SevenNet-0 (machine-learned potential) gives Sn2CSi5 (space group No. 111) an arithmetic mean of the Voigt and Reuss shear moduli of 24.90 GPa, a VRH-averaged elastic modulus E of 67.25 GPa, a C11 of 98.51 GPa, a C12 of 63.89 GPa, a C13 of 62.38 GPa and a C33 of 99.78 GPa.
HSE06@PBE predicts that hexagonal diamond silicon has a calculated minimum direct band gap of 1.687 eV. As measured, Si (phase not stated) has a smallest direct gap of 3.4 eV (4.2 K, at the Γ point).
HSE06@PBE gives cubic potassium niobate a calculated minimum direct band gap of 3.996 eV.
PBE predicts that TaWCSi (space group R3m) (+2% biaxial strain in the (0001) plane) has a DOS within ~0.2 eV of E_F of 0.719 states/eV per atom, a mean carrier speed at the Fermi energy of 4.052 10⁵ m/s, an elastic strain energy of 7.081 meV per atom and a ⟨σ_∥⟩ (tension positive) of 4.003 GPa.
PET-MAD-S 1.6 (machine-learned potential) gives inverse perovskite AlTi3N (at 6 GPa) a minimum optical phonon frequency ω_min at the Γ point (imaginary modes negative) of 235.7 cm^-1.
MACE-MPA-0 (machine-learned potential) gives PbYPSe (space group No. 123) an arithmetic mean of the Voigt and Reuss shear moduli of 32.26 GPa, a VRH-averaged elastic modulus E of 82.73 GPa, a C11 of 105.3 GPa, a C12 of 63.92 GPa, a C13 of 24.74 GPa and a C33 of 133.2 GPa.
r2SCAN gives ZrSiC2 (space group P63mc) (-0.75% uniaxial strain along [0001]) a static ε_r of 17.5.
PW91 predicts that RbH8AlN4 (space group No. 85) (remark: doubtful: it includes the strain energy of another functional's geometry) has a formation energy of -0.52 eV atom⁻¹.